Calculated properties

| crystal | system | functional | remark | Ru 3d5/2 XPS peak position on a Fermi-referenced binding-energy scale calibrated with one measured line [eV] | E_B(Ru 3d5/2) − E_B(substrate Ru 3d5/2) [eV] | Ru 3d5/2 core-level shift excluding final-state screening, relative to the same line of the substrate [eV] | final-state contribution to the Ru 3d5/2 core-level shift relative to the substrate peak [eV] |
|---|---|---|---|---|---|---|---|
| Ru(0001) (clean surface) | surface Ru atom (bonded to 9 Ru, and to N of the adsorbate; 0.2 Å above the adsorbate-free surface's top heavy atom; one of 3 alike) beside intact adsorbed HfCp(NMe2)3, θ = 0.99 nm⁻² | r2SCAN ΔSCF on r2SCAN+rVV10 geometries | its lab check passed, but had no case like this | 279.80 | -0.19 | -0.19 | 0.00 |